First-principles data

When AuTe2Cl (Cmcm) (r2SCAN cell and atomic positions, with b > c > a) is calculated with LAK + Boltzmann transport with a constant mean free path (remark: the same calculation in r2SCAN missed its lab check; without dispersion, so weakly bound layers or chains may lie too far apart; its Fermi surface is small, so slight doping could change this greatly; a component's sign depends on the scattering that is assumed; so anisotropic that a polycrystal's value can lie far from the mean; numerically unsure, as it hardly conducts in one direction), the ordinary weak-field Hall coefficient at 295 K (negative if electron-like) (field along a) is -797 ×10⁻¹⁰ m³/C, the ordinary weak-field Hall coefficient at 295 K (negative if electron-like) (field along b) is 101 ×10⁻¹⁰ m³/C, the ordinary weak-field Hall coefficient at 295 K (negative if electron-like) (field along c) is 71.4 ×10⁻¹⁰ m³/C and the ordinary weak-field Hall coefficient at 295 K (negative if electron-like) (averaged over directions) is -208 ×10⁻¹⁰ m³/C.
We ran ωB97M-V//ωB97X-D3(BJ) on the gas-phase dissociative ionization e⁻ + Ir(acac)2 → Ir(acac)⁺ + acac + 2 e⁻ (acac: acetylacetonato) (remark: not checked against measurements) and found that its thermochemical threshold energy at 0 K is 11.79 eV.
We ran r2SCAN+rVV10 on an F atom (bonded to Hf of the surface; F-surface Hf 2.03 Å) of reacted NF3 (split into NO (with O from the slab, with no bond to the surface) and 3 × F (on Hf)) on bare, unpassivated (-111) surface of the monoclinic polymorph of HfO<sub>2</sub> (coverage 0.76 per nm²) (remark: other products may be lower) and found that its height above the adsorbate-free surface's top heavy atom is 1.0 Å.
We ran harmonic transition-state theory on r2SCAN+rVV10//rev-vdW-DF2 on SiClN(CH<sub>3</sub>)<sub>2</sub>* → N(CH<sub>3</sub>)<sub>2</sub>* + SiCl* on Ni/Si-terminated NiSi(111) (remark: the same calculation in rev-vdW-DF2 missed its lab check on barriers; the surface itself rearranges; the saddle has no imaginary mode on a rigid slab; the barrier may be too low, as DFT didn't follow the whole path) and found that its log10 of the forward rate constant in s⁻¹ (200 °C) is 8.3, its log10 of the forward rate constant in s⁻¹ (300 °C) is 9.2 and its log10 of the forward rate constant in s⁻¹ (400 °C) is 9.7.
We ran rev-vdW-DF2//r2SCAN+rVV10 on the reaction Ru(tmm)(CO)3 → C7H5O3Ru* + H* (by C-H scission; Ru(tmm)(CO)3 = tricarbonyl(trimethylenemethane)ruthenium) at a full inhibitor layer of aniline (bound by aniline → C6H6N* + ½ H2; 2.0 per nm²) on bare cobalt(0001) (1.47 nm² cell) (remark: not checked against measurements; the inhibitors move aside, over an unknown barrier; the top may be a constrained point on the way into the layer) and found that its transition-state energy (relative to the separated reactants) is 0.16 eV and its shift of the transition-state energy by the inhibitor (inhibited less uninhibited surface, each at its best site) is 2.35 eV.
We ran r2SCAN on HSE06 geometries on C<sub>i</sub>–S<sub>Si</sub> in Si (charge +1, spin 1/2, about Cs symmetry, nucleus: Si with 1 S at 2.26 Å and 3 Si at 2.32 to 2.38 Å, 3.25 Å from the atom with the most spin, mean of 2 alike) and found that its net spin on the atom (in its Voronoi cell) is 0.031 electrons.
When the reaction [CH3O3S]* + HfCp(NMe2)3 → NMe2* + [CH3O3S]Hf(C5H5)(NMe2)2* (HfCp(NMe2)3 = (cyclopentadienyl)tris(dimethylamido)hafnium) at a full inhibitor layer of methanesulfonic acid (bound by MeSO3H → CH3SO3* + ½ H2; 6.1 per nm²), less one molecule per cell, on bare tungsten(110) (1.48 nm² cell) is calculated with optB88-vdW//r2SCAN+rVV10 (remark: not checked against measurements; a lower path may exist; from a constrained structure, not a true saddle), the transition-state energy (relative to the separated reactants) is 4.85 eV and the activation barrier (from the adsorbed state) is 5.89 eV.
We ran LC-ωPBE-D3(BJ)/SMD//B3LYP-D4 on the reaction of OH⁻(aq) with the silicon nitride model cage Si<sub>4</sub>(NH)<sub>6</sub> that breaks the Si–N bond of Si(OH)-NH at one corner (remaining corners terminated with H) (3 further explicit waters, etchant at 1 mol/L, associative path) (remark: this method missed its lab check; ωB97M-V's Si-N barriers are far below those from measured etch rates) and found that its Gibbs energy barrier at 25 °C (largest rise from the reactants or any minimum reached first) is 58.3 kJ/mol and its log10 of the Eyring rate per bond in s⁻¹ (25 °C, 1 mol/L of etchant) is 2.6.